Relaxed structures from a DFT study of a free-standing (010) film of 5 cation layers cut from β (C2/m) Ga2O3; indexed on a 12.2 × 3.0 × 5.8 Å cell, bare

They can include metastable forms, forms that only their symmetry keeps from distorting, and reference structures, such as a clean host or a free molecule. Many lattices were held, and may come from another functional. Learned potentials proposed many of the starting structures, and made any amorphous part.

A film (20 Ga and 30 O atoms), relaxed in r2SCAN+rVV10:
50
Lattice="5.8131 0 0 2.8975 11.8942 0 0 0 21.9" pbc="T T F"
O 4.114 3.695 7.002
O 3.112 0.957 7.707
Ga 4.438 2.167 7.887
Ga 3.915 5.023 8.148
O 2.692 6.295 8.447
O 5.583 6.049 8.576
O 5.963 1.747 8.654
O 6.162 9.611 8.681
Ga 5.808 11.471 8.791
Ga 5.679 7.844 8.948
O 4.283 4.088 9.847
O 4.438 11.718 10.043
Ga 5.934 4.912 10.091
Ga 2.838 6.886 10.132
O 7.234 11.548 10.057
Ga 1.147 1.808 10.152
O 1.494 3.751 10.151
O 7.051 7.866 10.332
O 4.332 7.982 10.265
Ga 7.2 9.761 10.485
O 2.824 1.948 11.253
Ga 3.04 3.887 11.265
Ga 4.255 0.827 11.467
O 2.772 5.81 11.627
Ga 4.236 10.81 11.61
O 5.916 1.556 11.733
O 5.715 5.834 11.701
Ga 5.495 7.719 11.788
O 5.781 9.693 11.839
O 2.674 9.843 11.847
O 4.072 3.743 12.941
O 1.224 3.614 13.113
O 6.963 11.802 13.126
O 4.225 7.806 13.235
O 7.005 7.851 13.217
Ga 5.594 4.777 13.27
Ga 2.708 6.719 13.274
O 4.312 11.66 13.297
Ga 7.185 9.875 13.421
Ga 1.002 1.682 13.455
Ga 2.694 3.93 14.236
Ga 4.096 1.205 14.402
Ga 4.119 10.223 14.447
Ga 5.609 7.544 14.534
O 2.564 2.091 14.684
O 2.695 5.642 14.723
O 5.623 5.784 14.792
O 5.671 1.746 14.894
O 5.674 9.406 14.863
O 2.477 9.87 14.898
